Calculated properties

Crystal, Case, Theory, Remark, "log₁₀[r(1 Torr, 25 °C)/s⁻¹] for reaction from the gas phase (r per free site)", "log₁₀[r(1 Torr, 250 °C)/s⁻¹] for reaction from the gas phase (r per free site)", "log₁₀[r(1 Torr, 600 °C)/s⁻¹] for reaction from the gas phase (r per free site)", log₁₀ of the surface reaction rate constant k (s⁻¹) from the adsorbed state at 25 °C, log₁₀ of the surface reaction rate constant k (s⁻¹) from the adsorbed state at 250 °C, log₁₀ of the surface reaction rate constant k (s⁻¹) from the adsorbed state at 600 °C
low-cristobalite SiO2(101) with 4.9 NH2 per square nanometre, "etch step (*O)3SiF + H2O(g) → (*O)2SiF(OH) + *OH (H2O breaking the Si-O back bond), 1.63 nm² supercell", transition-state theory on HSE06-D3(BJ)//r²SCAN+rVV10 with a CCSD(T) cluster correction, "r2SCAN+rVV10 missed its lab check on barriers; the surface is metastable, as it has a lower form", -17.5, -9.4, -5.0, -14.3, -3.2, 2.7